DFT results

At the transition-state theory on ωB97M-V//r2SCAN+rVV10 with a CCSD(T) cluster correction level, the reaction Cl* + H* → HCl(g) (recombinative desorption; both atoms leave one Si atom) with both atoms from the first of two neighbouring top atoms that aren't dimerised (SiH-Cl and SiH-H) on otherwise H-covered Si (001)-2×1 surface with −3.0% in-plane lattice strain (2.22 nm² slab cell) (remark: r2SCAN+rVV10 missed its lab check on barriers) shows a log10 of the rate coefficient for crossing the barrier, in s⁻¹, at 400 °C of -7.1, a log10 of the rate coefficient for crossing the barrier, in s⁻¹, at 600 °C of -2.3, a log10 of the rate coefficient for crossing the barrier, in s⁻¹, at 800 °C of 0.8 and a log10 of the rate coefficient for crossing the barrier, in s⁻¹, at 1000 °C of 2.9.
According to transition-state theory on ωB97M-V//r2SCAN+rVV10, the reaction O-SiMe2(NMe2)* + H2O + H2O → O-SiMe2(OH)* + HNMe2 + H2O (co-reactant's ligand exchange; following O-H* + SiMe2(NMe2)2 → O-SiMe2(NMe2)* + HNMe2; the grafted Si is bonded to one O of the surface) on α-cristobalite SiO2(101) terminated by 4.9 non-geminal single silanol groups per nm² (1.63 nm² slab cell) (remark: r2SCAN+rVV10 missed its lab check on barriers) has a log10(k/s⁻¹) from the adsorbed state at 100 °C of 2.6, a log10(k/s⁻¹) from the adsorbed state at 200 °C of 4.7, a log10(k/s⁻¹) from the adsorbed state at 300 °C of 6.1 and a log10(k/s⁻¹) from the adsorbed state at 400 °C of 7.1.